DFT results

With DFT-r2SCAN, we obtain for an O atom (bonded to 2 In, 1 Ga and 1 Zn; 3.67 Å from the defect) at interstitial H (charge -1; as a hydroxyl; nearest metals Zn at 2.2 Å, Zn at 2.3 Å, In at 2.5 Å, In at 2.6 Å and In at 2.7 Å) in amorphous InGaZnO4 (cooled at 270 K/ps) (remark: such values missed their lab check; a learned potential made the glass; metals trap two of the electrons, and in HSE06 such forms are almost never as stable as charge +1; includes a lasting rearrangement of the glass) a ¹⁷O quadrupolar coupling constant C_Q of 2.36 MHz and a η (EFG) of 0.23.